Simulation summary

SnSiO$_4$ in C222$_1$ by PBE -> hole mass (harmonic mean over directions) 4.043 m_e, shear modulus (Hill average) 17.36 GPa, Young's modulus (Hill average) 36.02 GPa